{"compound": "ScBr2Cl", "space_group": "Immm", "method": "r2SCAN+rVV10", "bulk modulus [GPa]": 24}
{"compound": "ScHf3Zr2CuTe2", "space_group": "Pnma", "method": "r2SCAN+rVV10", "bulk modulus [GPa]": 114}
{"compound": "Ni12B3P", "space_group": "Pm, monoclinic", "method": "PBEsol", "bulk modulus [GPa]": 246}
{"compound": "dinickel silicide", "space_group": "P-62m, hexagonal", "method": "r2SCAN", "bulk modulus [GPa]": 216, "expt.": "Ni2Si (Pbnm, Pnma): bulk modulus 147 GPa (third-order Birch-Murnaghan fit to 75 GPa, X-ray diffraction)"}
{"compound": "GaCrVO4F", "space_group": "C2/m, monoclinic", "method": "r2SCAN+U", "bulk modulus [GPa]": 105}
{"compound": "La2ThSc3Bi4Sb2", "space_group": "C2/m, monoclinic", "method": "r2SCAN", "bulk modulus [GPa]": 62}
{"compound": "NaZnAlS3", "space_group": "Cc, monoclinic", "method": "r2SCAN", "bulk modulus [GPa]": 55}
{"compound": "Ca3MgPd2Ag", "space_group": "Cmcm", "method": "r2SCAN", "bulk modulus [GPa]": 51}
{"compound": "Ba3NbO6", "space_group": "P1", "method": "r2SCAN", "bulk modulus [GPa]": 83}
{"compound": "Cs5SnP3", "space_group": "P21/c, monoclinic", "method": "r2SCAN", "bulk modulus [GPa]": 18}
{"compound": "BaBi2O4", "space_group": "C2/c, monoclinic", "method": "r2SCAN+rVV10", "bulk modulus [GPa]": 20}
{"compound": "Mg2ZnS3", "space_group": "Cmc21", "method": "r2SCAN", "bulk modulus [GPa]": 65}
{"compound": "ordered GeTe0.75S0.25", "space_group": "R-3m, rhombohedral", "method": "r2SCAN+rVV10", "bulk modulus [GPa]": 29}
{"compound": "Cu3GaTe4", "space_group": "Pmn21, orthorhombic", "method": "r2SCAN", "bulk modulus [GPa]": 58}
{"compound": "HgTe5", "space_group": "P3221", "method": "r2SCAN+rVV10", "bulk modulus [GPa]": 23}
{"compound": "C14 Laves phase DyMg2", "method": "r2SCAN", "bulk modulus [GPa]": 45}